r2SCAN with HSE06 band edges gives interstitial P (Pᵢ) in RbNaZn₂P₂ in #164 (remark: further charges may be stable) a transition level above valence band (0/-1) of 0.34 eV and a transition level below conduction band (0/-1) of 1.28 eV.

r²SCAN predicts that the ScCuSi (10-10) surface in #189 (half a plane of Cu termination above ScCuSi) has a work function of 4.0 eV.

r2SCAN with HSE06 band edges gives a F-site vacancy (V_F) in BaSrAg₂Te₂F₂ in #99 (under the most favorable growth conditions for the defect) a formation energy with Fermi level in mid gap of 1.62 eV.

r2SCAN with HSE06 band edges gives F at the O position (F_O) in NaBS₂O₈ in #13 (4g site at (0.16, 0.15, 0.99)) an emission width at 300 K (electron capture at charge 0) of 1.00 eV.

r²SCAN gives the (100) surface of K3HSe2O8 in C2/c (ending in K over 2 O) an empty surface states below conduction bottom of 0.16 eV and a tensile surface stress averaged over directions of -0.1 N/m.

r2SCAN with HSE06 band edges predicts that K on Ba's site in BaSi7N10 in Pc (remark: further charges may be stable) has a unpaired electrons (charge 0) of 1 and a unpaired electrons (charge -1) of 0.00.

r2SCAN+U predicts that the (100) surface of MnF3 in C2/c (ending in half a plane of F over F and Mn, from the bulk band edges) has an ionization energy of 8.0 eV.

HSE06 predicts that Sn at the Si position next to Sn at the Si position (Sn_Si–Sn_Si) in alpha-quartz SiO₂ in #154 has a net spin moment (charge 0) of 0 μB.

r2SCAN+rVV10 with HSE06 band edges gives a Cu-site vacancy (V_Cu) in stannite-type Cu₂ZnSiTe₄ a transition level above valence band (0/-1) of 0.04 eV and a transition level below conduction band (0/-1) of 0.99 eV.

r2SCAN with HSE06 band edges gives a Ca-site vacancy (V_Ca) in Ca₂ZrO₄ in #55 (remark: further charges may be stable) an emission width at 300 K (electron capture at charge -1) of 0.67 eV.

r2SCAN+rVV10 with HSE06 band edges predicts that F on Se's site in Ba2GeTe2Se2 in P21/m (remark: further charges may be stable) has a transition level above valence band (+1/-1) of 0.93 eV and a transition level below conduction band (+1/-1) of 0.62 eV.

HSE06 predicts that the rock-salt SrS (210) surface (half a plane of SrS termination above SrS, from the bulk band edges) has an ionization energy of 5.2 eV.